Simulation summary

Calculations on an O atom (bonded to 3 In and 1 Zn at 2.08 to 2.23 Å) in amorphous In-Zn oxide (In:Zn = 1:3) (defect-free, quenched sample 6) with r2SCAN with semicore states (remark: such values missed their lab check; a learned potential made the glass) yield a C_Q(¹⁷O) of -2.01 MHz.
With HISS, we obtain for a vacancy on the Ti sublattice (V_Ti) in rutile titanium(IV) oxide (P42/mnm, No. 136) (spin-polarized, total moment 2 μB at charge state 0 and 1 μB at charge state -1) (remark: one charge is never the lowest (negative U); depends on the cell's size) a generalised configuration coordinate offset ΔQ between the 0 and -1 charge states of 5.71 amu^½ Å and a maximum atomic displacement between charge states 0 and -1 of 0.98 Å.
With r2SCAN+rVV10, we obtain for a surface O atom (bonded to 4 La; 1.1 Å below the adsorbate-free surface's top heavy atom) beside reacted H2S (split into SH (on La) and H (on O)) on pristine hexagonal La2O3(0001) (at a coverage of 0.83/nm²) (remark: other products may be lower) a minimum O–La bond length of 2.37 Å and a maximum bond distance r_max(O–La) of 2.42 Å.
Calculations on Sn_In-H complex near the a-HfO2/a-In2O3 interface (3.0 angstroms inside the In2O3 (amorphous) from interface 1) with HISS (remark: one site in one model; includes a wider rearrangement of the stack; its depth differs with its charge; not checked against measurements) yield an E_bind of H (isolated-atom reference, positive = stable against loss of the atom), same charge +3 with and without the atom of 3.63 eV.
Calculations on an ordered monolayer of the phosphonic acid C12H27O3P (R-PO(OH)2 → RPO3H* + ½ H2, R = dodecyl) on clean Ag(111) with BEEF-vdW on rev-vdW-DF2 geometries (remark: not checked against measurements; a small difference, which magnifies errors) yield an energy change per molecule added on taking the packing density from 3.47 to 3.97 per nm² (negative if energy is released) of -1.8 eV and an energy change per molecule added on taking the packing density from 3.97 to 4.63 per nm² (negative if energy is released) of 0.0 eV.
With RPBE-D3//r2SCAN+rVV10, we obtain for GeH4 adsorbed on bare GaN(10-10) (coverage 1.01 per nm², reacted: split into GeH3 (on N) and H (on Ga), 1 Ge-H bond opened) (remark: not checked against measurements; other products may be lower) an adsorption energy of the reacted state relative to the gas-phase molecule (negative if exothermic) of -1.73 eV.
With rev-vdW-DF2, we obtain for a substitutional magnesium impurity on a host site 2.3 Å below the stepped (10-15) face of ruthenium (remark: this method missed its lab check on pure metals) a formation energy of substitutional Mg on the Ru site (referenced to the elemental solids) of 0.34 eV and an energy of segregation from the corresponding site 3.9 Å deep to this site (negative if favorable) of -0.14 eV.
With r2SCAN with semicore states, we obtain for non-crystalline In–Ga–Zn oxide with [In]:[Ga]:[Zn] = 2:1:3 (free of defects) (remark: such values missed their lab check, which had only other elements; a learned potential made the glass) a ¹¹⁵In ⟨abs(C_Q)⟩ (mean over 7 quenched cells) of 219 MHz, a ¹¹⁵In NMR quadrupolar coupling C_Q (mean absolute value, minimum over 7 melt-quench models) of 198 MHz, a ¹¹⁵In NMR quadrupolar coupling C_Q (mean absolute value, maximum over 7 melt-quench models) of 244 MHz and a 1σ dispersion of the mean absolute C_Q(¹¹⁵In) over 7 quenched samples of 15 MHz.